First-principles data

hexagonal close-packed Li, substitutional Cd, 1 out of 48; DFT (PBEsol); substitution energy E_sub -0.7 eV
Cu2ZnGeTe4 (space group I-4), Al substituting for Zn, 1 in 5; DFT (LDA) (remark: doubtful: it includes the strain energy of another functional's geometry); substitution energy E_sub 0.0 eV
Co3GaSnS2 (space group R-3m, no. 166), Al on the Ga site, 1 out of 4; SevenNet-l3i5+D3(BJ) (machine-learned potential); substitution energy E_sub -0.4 eV
MoSnSi (space group P3212), In substituting for Sn, 1 in 9; DFT (PBEsol); substitution energy E_sub 0.1 eV
Sb2STe2 (space group P3m1, no. 156), Se on the S site (site 2 of 3), 1 out of 9; r2SCAN+D4 (remark: doubtful: it includes the strain energy of another functional's geometry); substitution energy E_sub -0.1 eV
Ga2NP (space group R3m), S substituting for N, 1 in 7; rSCAN (remark: doubtful: it includes the strain energy of another functional's geometry); substitution energy E_sub -1.0 eV
Rb4Pd3Ni3S8 (space group C2, no. 5), Cr on the Ni site (site 3 of 3), 1 out of 6; DFT (r2SCAN); substitution energy E_sub -0.5 eV
pyrite PdSe2, Rh on the Pd site, 1 out of 8; DFT (r2SCAN); substitution energy E_sub -0.6 eV